Cd5OS4 in I-4m2, P on S's site; r2SCAN, against HSE06's band edges; classical capture barrier: 0.42 eV; photon energy at the acceptor emission maximum: 0.71 eV
RbYTe2 in R-3m, Sb on Te's site; the study of a defect (r2SCAN+rVV10, against HSE06's band edges, with one trapped carrier's self-interaction removed); classical capture barrier: 0.71 eV; photon energy at the acceptor emission maximum: 0.96 eV; defect formation energy for a midgap Fermi level, minimized over the allowed atomic chemical potentials: 0.73 eV
Pb8Zr5Ti3O24 in Pm, N substituting for O (NO); r2SCAN, against HSE06's band edges; classical capture barrier: 0.68 eV; photon energy at the acceptor emission maximum: 1.66 eV
RbYS2 in R-3m, P substituting for S (PS); the study of a defect (r2SCAN+rVV10, against HSE06's band edges); classical capture barrier: 0.81 eV; photon energy at the acceptor emission maximum: 1.35 eV; defect formation energy for a midgap Fermi level, minimized over the allowed atomic chemical potentials: 1.34 eV